Simulation summary

Q: What does DFT-r2SCAN give for a N dopant on an O site in orthorhombic cesium peroxide (CsO) (Immm) (sublattice concentration 1/16)?
A: The calculated largest spacing between adjacent energy levels near the Fermi level is 1.060 eV and the calculated energy of the lowest unoccupied state relative to the highest occupied state is 1.060 eV.

Task: estimate the DFT-PBE result for cubic Ag3NbS4 (P-43m).
Answer: frequency of the highest optical mode at Γ in the computed cell 378.8 cm⁻¹, Poisson's ratio (Hill) 0.278, polycrystalline P-wave velocity 3.150 km s⁻¹, S-wave velocity of the polycrystalline material 1.746 km s⁻¹ and Debye temperature derived from elastic moduli 190.0 K

Q: What does DFT-r2SCAN give for orthorhombic CdHgMgZnSe4 (Aem2) (remark: doubtful: it includes the strain energy of another functional's geometry)?
A: The enthalpy of formation is -0.8 eV atom⁻¹.

Q: What does DFT-PBEsol give for monoclinic YSc3Si6N8O6 (Cm) (remark: doubtful: the cell and its end members may not have kept one structure)?
A: The mixing enthalpy with respect to P-421m Y2Si3N4O3 and P-421m Sc2Si3N4O3 is 0.294 meV/atom.

Task: estimate the PBE0@PBE result for orthorhombic Sn2SiHfO8 (Pmmm).
Answer: calculated band gap 4.2 eV

Task: estimate the DFT-PBE result for 2H-tantalum disulfide (P63/mmc).
Answer: density of states within about 0.2 eV of the Fermi energy 0.741 states/eV per atom

Q: What does MACE-MPA-0 (machine-learned potential) give for the (100) tetragonal AuCuBi surface (P4/nmm) (film thickness 8.4 Å)?
A: The surface energy is 0.6 J/m^2.

Q: What does DFT-PBE give for the (001) monoclinic HfWO4 surface (P21) (film thickness 15.6 Å)?
A: The surface energy is 2.0 J/m^2.

Q: What does DFT-PBEsol give for the (010) orthorhombic TaNbSb2 surface (Imm2) (film thickness 7.4 Å)?
A: The work function Φ is 4.6 eV.

Task: estimate the DFT-r2SCAN result for Sb substituting for Si (next to 4 Sn) in Sn2GeSi (P3m1) (1 in 8).
Answer: substitution energy 0.3 eV

Q: What does MACE-MPA-0 (machine-learned potential) give for the (010) orthorhombic CuAuTe surface (Cmcm) (film thickness 8.9 Å)?
A: The surface energy is 0.2 J/m^2.

Q: What does DFT-r2SCAN give for the (110) surface of CsYHgSe3 (Cmcm) (8.1 Å film)?
A: The IP is 5.4 eV.

Q: What does DFT-PBEsol give for the (10-10) trigonal LiMg2 surface (P-3m1) (film thickness 10.9 Å)?
A: The work function Φ is 3.6 eV.

Task: estimate the PW91 result for the (110) C49 hafnium disilicide surface (Cmcm) (film thickness 7.1 Å).
Answer: work function Φ 3.0 eV
When HfSi2 (Cmcm) is measured, the work function is 4.51 eV (298 K).

Task: estimate the DFT-PBE result for LuZrSb (I4/mmm).
Answer: V/N 24 Å3/atom

Q: What does SCAN give for a Ga dopant on a Li site in tetragonal LiSb (P4/mmm) (sublattice concentration 1/16) (remark: doubtful)?
A: The density of states within about 0.4 eV of the Fermi energy is 0.348 states/eV per atom.

Task: estimate the DFT-PBEsol result for the (110) tetragonal MnFeNi surface (I4mm) (film thickness 3.4 Å).
Answer: ⟨dNN⟩ 2.388 Å, slab thickness between the outermost nuclei 2.065 Å and closest atom–atom distance 2.369 Å

Q: What does HSE03 give for the (110) surface of beta-Y2Si2O7 (C2/m) (5.4 Å film)?
A: The IP is 7.1 eV.

Task: estimate the DFT-r2SCAN result for the (001) monoclinic Pd2SiGe surface (P21) (film thickness 10.7 Å).
Answer: work function Φ 4.6 eV

Task: estimate the DFT-PBE result for PbSnSeTe (R3m) (remark: doubtful: the gap is so narrow that the bands may be crossed or inverted).
Answer: calculated band gap 0.1 eV

Q: What does DFT (LDA) give for a neutral interstitial O atom in monoclinic Sn3SiGe4 (Cm) (-0.5% biaxial strain in the (11-20) plane of the ordered structure, 32-atom supercell, referenced to the pure elements) (remark: doubtful: it includes the strain energy of another functional's geometry)?
A: The E_f is -3.1 eV.

Task: estimate the WC result for FeNi (Pm-3m).
Answer: density of states within about 0.4 eV of the Fermi energy 1.493 states/eV per atom, spin polarization P close to the Fermi level -77.03 % and maximum site-projected spin moment 2.670 μB
When Fe0.5Ni0.5 (alloy, Fm-3m) is measured, the ordered moment is 2.54 μB (single crystal, for Fe, 300 K, disordered, neutron scattering).

Task: estimate the DFT (LDA) result for the (11-20) NiAs-type zirconium monotelluride surface (film thickness 3.7 Å).
Answer: work function Φ 3.9 eV

Q: What does B3LYP give for Al3GaAs4 (P-43m)?
A: The calculated band gap is 2.4 eV.
When Ga0.25Al0.75As (alloy, F-43m) is measured, the band gap is 2.0 eV (300 K, indirect, Schottky barrier photoresponse).

Q: What does r²SCAN+D3(BJ) give for the (001) facet of anhydrite (calcium sulfate) (Cmcm) (film thickness 10.5 Å)?
A: The calculated band gap is 6.3 eV.

Task: estimate the DFT-PBEsol result for the (010) orthorhombic TaNb surface (Cmmm) (film thickness 13.9 Å).
Answer: work function Φ 4.7 eV

Task: estimate the DFT-PBE result for a neutral vacancy on the Mg sublattice in trigonal MgZn2S2Se (P3m1) (supercell size: 24 atoms) (remark: doubtful: the moment doesn't fit the electron count, so bands are partly filled on this k-mesh).
Answer: net magnetic moment of the simulation cell (spin only) 1.442 μB and maximum site-projected spin moment 0.188 μB

Q: What does GFN1-xTB (tight binding) give for monoclinic Al12As9SbP2 (Pm)?
A: The V/N is 22 Å3/atom.

Q: What does SevenNet-0+D3(BJ) (machine-learned potential) give for a neutral vacancy on the Sc sublattice (site 1 of 2) in monoclinic Sc2GaAl3N6 (Cm) (36-atom host supercell, chemical potentials taken from the elemental phases)?
A: The E_f is 9.5 eV.

Task: estimate the PBE+D3(BJ) result for a freestanding sheet of rhombohedral WSSe (R3m) (3-layer-thick film) (remark: doubtful).
Answer: IP 5.6 eV

Task: estimate the rVV10 result for a Br dopant on a Se site (next to 2 Nb and 1 W) in triclinic NbWS3Se (P1) (sublattice concentration 1/4).
Answer: substitution energy -0.6 eV

Q: What does r²SCANh give for a neutral N vacancy in NaNCO (R3m) (52-atom cell)?
A: The calculated largest spacing between adjacent energy levels near the Fermi level is 4.815 eV, the calculated energy of the lowest unoccupied state relative to the highest occupied state is 0.000 eV, the net magnetic moment of the simulation cell (spin only) is 1 μB and the maximum site-projected spin moment is 0.172 μB.